First-principles data

Within r2SCAN, a single He atom inserted into amorphous Ta4N5 (in one cell, at the highest saddle of the easiest endless path, with nearby atoms N 1.88, N 1.88, N 1.90, Ta 1.98, Ta 2.44, Ta 2.48 Å away) (remark: a learned potential made the glass) is found to have an imaginary frequency of He with host atoms frozen, lowest of three modes of 513 cm-1, a He vibrational frequency (host atoms fixed, middle of three modes) of 936 cm-1 and a He vib. freq. (highest of 3, fixed host) of 1015 cm-1.